Relaxed structures from a DFT study of C2H5 adsorbed on Rh(111) precovered with 9.9 CO per nm²

They can include metastable forms and reference structures, such as a clean host or a free molecule. Learned potentials proposed many of the starting structures, and made any amorphous part.

A slab (C12H5O10Rh64), relaxed in rev-vdW-DF2 with the first 32 atoms held:
91
Lattice="10.7803 0 0 -5.3901 9.336 0 0 0 25" pbc="T T F"
Rh 0 1.556 6
Rh 2.695 1.556 6
Rh 5.39 1.556 6
Rh 8.085 1.556 6
Rh -1.347 3.89 6
Rh 1.347 3.89 6
Rh 4.043 3.89 6
Rh 6.738 3.89 6
Rh -2.695 6.224 6
Rh 0 6.224 6
Rh 2.695 6.224 6
Rh 5.39 6.224 6
Rh -4.043 8.558 6
Rh -1.348 8.558 6
Rh 1.348 8.558 6
Rh 4.043 8.558 6
Rh 1.347 0.778 8.2
Rh 4.043 0.778 8.2
Rh 6.738 0.778 8.2
Rh 9.433 0.778 8.2
Rh 0 3.112 8.2
Rh 2.695 3.112 8.2
Rh 5.39 3.112 8.2
Rh 8.085 3.112 8.2
Rh -1.347 5.446 8.2
Rh 1.347 5.446 8.2
Rh 4.043 5.446 8.2
Rh 6.738 5.446 8.2
Rh -2.695 7.78 8.2
Rh 0 7.78 8.2
Rh 2.695 7.78 8.2
Rh 5.39 7.78 8.2
Rh 4.037 7.007 10.347
Rh 0.005 0.008 10.365
Rh 2.691 0.005 10.386
Rh 5.39 0.002 10.383
Rh 8.074 0.009 10.371
Rh -1.353 2.343 10.376
Rh 1.34 2.34 10.358
Rh 4.038 2.349 10.38
Rh 6.726 2.338 10.358
Rh -2.689 4.665 10.379
Rh -0.009 4.668 10.385
Rh 2.7 4.661 10.384
Rh 5.384 4.663 10.377
Rh -4.039 7.006 10.366
Rh -1.355 7.012 10.36
Rh 1.343 6.999 10.379
Rh 2.726 6.24 12.545
Rh 5.378 6.236 12.529
Rh -0.005 1.552 12.625
Rh 2.699 1.578 12.634
Rh 5.369 1.575 12.634
Rh 8.083 1.554 12.637
Rh 6.716 3.906 12.647
Rh -2.709 6.235 12.645
Rh -1.349 8.57 12.619
Rh 4.047 8.575 12.571
Rh -1.356 3.882 12.665
Rh 1.351 3.907 12.668
Rh 4.03 3.986 12.713
Rh 0.01 6.233 12.664
Rh -4.069 8.547 12.68
Rh 1.369 8.541 12.672
C 9.385 0.695 14.048
C 4.028 0.905 14.094
C 1.347 2.283 14.063
C 6.693 2.308 14.059
C 0.921 5.223 14.148
C 6.988 5.315 14.097
C -1.377 7.038 14.066
C -1.418 3.717 14.514
C -4.144 8.471 14.526
C 1.378 8.461 14.519
H 3.134 6.373 14.692
C 3.977 4.33 14.814
H 3.118 3.731 15.13
O 9.398 0.617 15.226
O 1.32 2.255 15.244
O 6.702 2.289 15.241
H 4.901 3.857 15.163
O -1.382 7.066 15.245
O 4.024 0.859 15.269
O 0.991 5.271 15.318
O 6.901 5.375 15.268
C 3.867 5.76 15.275
H 4.818 6.303 15.273
O -1.448 3.616 15.655
O -4.173 8.427 15.672
O 1.382 8.409 15.666
H 3.457 5.796 16.303

A slab (C12H5O10Rh64), relaxed in rev-vdW-DF2 with the first 32 atoms held:
91
Lattice="10.7803 0 0 -5.3901 9.336 0 0 0 25" pbc="T T F"
Rh 0 1.556 6
Rh 2.695 1.556 6
Rh 5.39 1.556 6
Rh 8.085 1.556 6
Rh -1.347 3.89 6
Rh 1.347 3.89 6
Rh 4.043 3.89 6
Rh 6.738 3.89 6
Rh -2.695 6.224 6
Rh 0 6.224 6
Rh 2.695 6.224 6
Rh 5.39 6.224 6
Rh -4.043 8.558 6
Rh -1.348 8.558 6
Rh 1.348 8.558 6
Rh 4.043 8.558 6
Rh 1.347 0.778 8.2
Rh 4.043 0.778 8.2
Rh 6.738 0.778 8.2
Rh 9.433 0.778 8.2
Rh 0 3.112 8.2
Rh 2.695 3.112 8.2
Rh 5.39 3.112 8.2
Rh 8.085 3.112 8.2
Rh -1.347 5.446 8.2
Rh 1.347 5.446 8.2
Rh 4.043 5.446 8.2
Rh 6.738 5.446 8.2
Rh -2.695 7.78 8.2
Rh 0 7.78 8.2
Rh 2.695 7.78 8.2
Rh 5.39 7.78 8.2
Rh 2.69 0.002 10.369
Rh -1.352 2.347 10.363
Rh 1.33 2.341 10.368
Rh 4.043 2.345 10.368
Rh 6.735 2.335 10.359
Rh -2.691 4.669 10.376
Rh -0.009 4.677 10.378
Rh 2.705 4.672 10.37
Rh 5.384 4.673 10.373
Rh -4.042 7.011 10.368
Rh -1.351 7.007 10.361
Rh 1.342 7.015 10.373
Rh 4.032 7.012 10.373
Rh 0.009 9.335 10.378
Rh 2.7 9.33 10.393
Rh 5.385 9.328 10.371
Rh -4.063 8.579 12.522
Rh 0.006 1.554 12.581
Rh 5.389 1.552 12.635
Rh 8.092 1.558 12.559
Rh 1.359 3.922 12.637
Rh 4.052 3.897 12.649
Rh 6.743 3.904 12.636
Rh -2.708 6.238 12.642
Rh 0.007 6.236 12.639
Rh 2.698 6.237 12.591
Rh -1.354 8.57 12.642
Rh 2.707 1.556 12.65
Rh -1.344 3.869 12.664
Rh 5.404 6.231 12.655
Rh 1.382 8.576 12.663
Rh 4.106 8.596 12.826
C 6.751 2.309 14.014
C 1.481 2.418 14.037
C 3.966 0.728 14.101
C 1.222 5.406 14.098
C 6.743 5.494 14.097
C 3.993 6.825 14.079
C -1.417 7.032 14.072
C -1.367 3.809 14.513
C 4.093 3.828 14.504
C 1.375 8.561 14.512
H -3.955 8.783 14.551
H 10.086 1.155 14.712
C 10.072 0.05 14.752
O 6.845 2.252 15.192
O 1.377 2.394 15.214
O 3.992 0.736 15.278
O 1.27 5.437 15.272
O 6.746 5.466 15.275
O 3.918 6.689 15.251
O -1.402 7.021 15.251
C -4.807 8.829 15.298
H 3.816 9.113 15.369
O 4.12 3.768 15.648
O -1.368 3.769 15.66
H 5.871 7.822 15.711
O 1.373 8.543 15.66
H 1 0.17 16.065

A slab (C12H5O10Rh64), relaxed in rev-vdW-DF2 with the first 32 atoms held:
91
Lattice="10.7803 0 0 -5.3901 9.336 0 0 0 25" pbc="T T F"
Rh 0 1.556 6
Rh 2.695 1.556 6
Rh 5.39 1.556 6
Rh 8.085 1.556 6
Rh -1.347 3.89 6
Rh 1.347 3.89 6
Rh 4.043 3.89 6
Rh 6.738 3.89 6
Rh -2.695 6.224 6
Rh 0 6.224 6
Rh 2.695 6.224 6
Rh 5.39 6.224 6
Rh -4.043 8.558 6
Rh -1.348 8.558 6
Rh 1.348 8.558 6
Rh 4.043 8.558 6
Rh 1.347 0.778 8.2
Rh 4.043 0.778 8.2
Rh 6.738 0.778 8.2
Rh 9.433 0.778 8.2
Rh 0 3.112 8.2
Rh 2.695 3.112 8.2
Rh 5.39 3.112 8.2
Rh 8.085 3.112 8.2
Rh -1.347 5.446 8.2
Rh 1.347 5.446 8.2
Rh 4.043 5.446 8.2
Rh 6.738 5.446 8.2
Rh -2.695 7.78 8.2
Rh 0 7.78 8.2
Rh 2.695 7.78 8.2
Rh 5.39 7.78 8.2
Rh 2.689 0 10.377
Rh 5.377 0.01 10.353
Rh 8.085 0.008 10.378
Rh 10.779 0.001 10.357
Rh 1.346 2.334 10.371
Rh 4.036 2.338 10.387
Rh 6.742 2.332 10.368
Rh 9.425 2.33 10.378
Rh 0.005 4.667 10.375
Rh 2.7 4.665 10.374
Rh 5.383 4.671 10.387
Rh 8.07 4.674 10.353
Rh -4.046 7.007 10.377
Rh -1.335 6.995 10.377
Rh 1.351 6.998 10.375
Rh 4.042 7.003 10.371
Rh -0.004 1.565 12.633
Rh 2.701 1.588 12.649
Rh 5.377 1.56 12.572
Rh -1.34 3.895 12.634
Rh 1.356 3.888 12.586
Rh 6.728 3.9 12.571
Rh -2.691 6.238 12.631
Rh 2.702 6.218 12.586
Rh 5.365 6.203 12.649
Rh -1.358 8.547 12.631
Rh 1.347 8.549 12.634
Rh -4.048 8.561 12.641
Rh 4.032 8.557 12.633
Rh 8.044 1.58 12.664
Rh 4.07 3.874 12.68
Rh 0.038 6.202 12.676
C -2.692 4.688 14.014
C -0.016 9.323 14.014
C 10.695 0.049 14.065
C -0.078 3.082 14.056
C -2.618 7.735 14.09
C 2.682 7.863 14.056
C 2.563 1.417 14.485
C 7.943 1.638 14.512
C 0.115 6.157 14.525
C 5.444 6.408 14.485
C 4.425 3.669 14.79
H 4.534 2.595 14.979
H 5.41 4.112 14.979
O 5.366 0.104 15.193
O 10.692 0.051 15.245
O 0.004 3.133 15.233
O 7.983 4.636 15.193
O 2.679 7.766 15.233
O -2.624 7.739 15.267
H 2.353 3.841 15.487
H 3.238 5.378 15.485
O 2.483 1.288 15.623
C 3.338 4.297 15.633
O 5.516 6.542 15.623
O 7.896 1.665 15.659
O 0.148 6.139 15.672
H 3.602 4.147 16.699

A slab (C10O10Rh64), relaxed in rev-vdW-DF2 with the first 32 atoms held:
84
Lattice="10.7803 0 0 -5.3901 9.336 0 0 0 25" pbc="T T F"
Rh 0 1.556 6
Rh 2.695 1.556 6
Rh 5.39 1.556 6
Rh 8.085 1.556 6
Rh -1.347 3.89 6
Rh 1.347 3.89 6
Rh 4.043 3.89 6
Rh 6.738 3.89 6
Rh -2.695 6.224 6
Rh 0 6.224 6
Rh 2.695 6.224 6
Rh 5.39 6.224 6
Rh -4.043 8.558 6
Rh -1.348 8.558 6
Rh 1.348 8.558 6
Rh 4.043 8.558 6
Rh 1.347 0.778 8.2
Rh 4.043 0.778 8.2
Rh 6.738 0.778 8.2
Rh 9.433 0.778 8.2
Rh 0 3.112 8.2
Rh 2.695 3.112 8.2
Rh 5.39 3.112 8.2
Rh 8.085 3.112 8.2
Rh -1.347 5.446 8.2
Rh 1.347 5.446 8.2
Rh 4.043 5.446 8.2
Rh 6.738 5.446 8.2
Rh -2.695 7.78 8.2
Rh 0 7.78 8.2
Rh 2.695 7.78 8.2
Rh 5.39 7.78 8.2
Rh -5.381 9.33 10.35
Rh 8.07 -0.001 10.367
Rh -1.355 2.346 10.368
Rh 1.34 2.343 10.36
Rh 4.038 2.341 10.375
Rh 6.725 2.341 10.363
Rh -2.691 4.666 10.38
Rh -0.007 4.67 10.386
Rh 2.697 4.666 10.38
Rh 5.381 4.668 10.375
Rh -4.041 7.001 10.364
Rh -1.35 7.003 10.366
Rh 1.342 7.006 10.386
Rh 4.031 7.004 10.36
Rh -2.694 9.334 10.364
Rh 0.003 9.333 10.38
Rh -4.077 8.576 12.489
Rh -0.009 1.537 12.58
Rh 5.377 1.548 12.627
Rh 8.099 1.546 12.577
Rh 4.038 3.892 12.647
Rh 6.737 3.901 12.625
Rh -0.002 6.224 12.638
Rh 4.053 8.572 12.581
Rh 2.688 1.538 12.668
Rh -1.348 3.859 12.668
Rh 1.345 3.897 12.65
Rh -2.709 6.234 12.658
Rh 2.686 6.22 12.65
Rh 5.4 6.237 12.671
Rh -1.365 8.562 12.656
Rh 1.373 8.571 12.668
C 1.321 2.212 14.05
C 6.719 2.343 14.005
C 3.926 0.712 14.118
C 1.337 5.454 14.097
C 6.739 5.587 14.12
C -1.391 7.026 14.084
C 4.14 7.091 14.053
C -1.361 3.801 14.522
C 4.03 3.898 14.505
C 1.419 8.614 14.522
O 1.218 2.198 15.225
O 6.799 2.3 15.183
O 4.097 7.184 15.228
O 3.982 0.741 15.292
O 1.338 5.453 15.274
O 6.74 5.519 15.293
O -1.355 7.007 15.261
O -1.363 3.782 15.668
O 4.029 3.9 15.651
O 1.434 8.626 15.668
